PbSiGe₂ (R3m), -3% biaxial strain in the (11-20) plane | PET-OMAD-S (machine-learned potential) | V/N 25.2 Å^3/atom
Al₄Ni₂CoCu (Pmmm), +1% uniaxial strain along [010] | GGA-PBE | DOS near E_F (about ±0.2 eV) 0.463 states/eV per atom
SnHgSeTe (Pmm2) | GGA-PBEsol | DOS near E_F (about ±0.2 eV) 0.218 states/eV per atom | Fermi velocity averaged over the Fermi surface 7.007 10⁵ m/s
stishovite (silicon(IV) oxide) | DFT-LDA | bulk modulus K 313 GPa [experiment: bulk modulus = 316 GPa (stishovite, adiabatic)]